Simulation summary

| Crystal | Symmetry | Case | Theory | Remark | Result |
|---|---|---|---|---|---|
| cubic Al2Mo3C | #213 | neutral Al vacancy (VAl), calculated in a cell of 24 atoms | DFT-PBEsol | - | DOS within ~0.4 eV of EF 0.566 states/eV per atom |
| monoclinic InCu2ScO4(0 1 0) | #12 | film 8.1 angstroms in thickness | DFT-PBEsol | doubtful: it includes the strain energy of another functional's geometry | γ_surf 1.1 J/m^2 |
| fcc lanthanum(3 1 1) | #225 | film 10.8 angstroms in thickness | DFT-PBE | - | DOS within ~0.2 eV of EF 1.698 states/eV per atom |
| rhombohedral Ca3SrO4 | #166 | - | SevenNet-l3i5 (machine-learned potential) | - | mean atomic volume 15 Å^3/atom |
| CdCl2-type cobalt chloride | - | sheet, 1 layer thick | MS2 | - | IP 6.9 eV |
| Al3Ga5Te2Se2S4 | - | sheet | DFT-r2SCAN | doubtful | IP 5.7 eV |
| Sn2HfTe3Se3 | - | sheet | DFT-r2SCAN | - | DOS within ~0.4 eV of EF 0.235 states/eV per atom |
| tetragonal TiHfN2 | #123 | - | DFT (LDA) | - | DOS within ~0.2 eV of EF 0.382 states/eV per atom; mean Fermi speed 7.778 10⁵ m/s |